r2SCAN with HSE06's shift run on amorphous Ge36Se36Te28 (remark: a learned potential made the glass) finished: refractive index (1550 nm) = 3.268
r2SCAN+rVV10 run on glassy Sb₂₁Ge₁₉Te₆₀ (remark: a learned potential made the glass) finished: density = 5.625 g cm⁻³, Young's modulus (Y) = 21.4 GPa, average coordination number = 2.76, average bond length = 2.802 Å, energy of formation ΔE_f = 0.0259 eV per atom
r2SCAN with HSE06's shift run on amorphous Hf42Mg39La19 oxide (remark: a learned potential made the glass) finished: calculated E_g (Tauc) = 5.54 eV, refractive index (633 nm) = 1.962
r2SCAN with HSE06's shift run on glassy 71.4HfO₂-20.5ZrO₂-8.1La₂O₃ (mol%) (remark: a learned potential made the glass) finished: calculated E_g (Tauc) = 5.44 eV, refractive index (633 nm) = 2.068
DFT-r2SCAN run on melt-quenched amorphous Fe₅₈B₃₅Co₇ (remark: a learned potential made the glass) finished: density = 7.145 g cm⁻³, average coordination number = 11.9, average bond length = 2.373 Å, energy of formation ΔE_f = -0.0429 eV per atom
r2SCAN+rVV10 run on glassy C₇₀B₃₀ (2.504 g/cc) (remark: a learned potential made the glass) finished: Young's modulus (Y) = 356 GPa, average coordination number = 3.56, average bond length = 1.553 Å, energy of formation ΔE_f = 0.468 eV per atom, hydrostatic pressure = 0.80 GPa
r2SCAN+rVV10 run on amorphous Hf74Y15Ti11 oxide (remark: a learned potential made the glass) finished: density = 8.379 g cm⁻³, Young's modulus (Y) = 145 GPa, average cation CN = 6.40, average bond length = 2.123 Å, energy of formation ΔE_f = -3.72 eV per atom
DFT-r2SCAN run on melt-quenched amorphous Fe₇₂B₁₄Si₁₄ (remark: a learned potential made the glass) finished: density = 6.957 g cm⁻³, average coordination number = 12.2, average bond length = 2.498 Å, energy of formation ΔE_f = -0.0460 eV per atom
DFT-r2SCAN run on glassy 63HfO₂-25.3Al₂O₃-11.6Nb₂O₅ (mol%) (remark: a learned potential made the glass) finished: static k value = 16.6
r2SCAN+rVV10 run on glassy Hf₀.₅₈Si₀.₃Al₀.₁₂O₁.₃₁₆N₀.₄₁₆ (remark: a learned potential made the glass) finished: density = 6.912 g cm⁻³, Young's modulus (Y) = 138 GPa, average cation CN = 5.26, average bond length = 1.992 Å, energy of formation ΔE_f = -2.89 eV per atom
r2SCAN+rVV10 run on glassy C₇₁H₂₉ (1.997 g/cc) (remark: a learned potential made the glass) finished: Young's modulus (Y) = 175 GPa, average coordination number = 3.27, average bond length = 1.465 Å, energy of formation ΔE_f = 0.284 eV per atom, hydrostatic pressure = 3.1 GPa
DFT-r2SCAN run on melt-quenched amorphous Ni₅₄Ti₂₇Zr₁₉ (remark: a learned potential made the glass) finished: density = 7.153 g cm⁻³, average coordination number = 12.1, average bond length = 2.730 Å, energy of formation ΔE_f = -0.311 eV per atom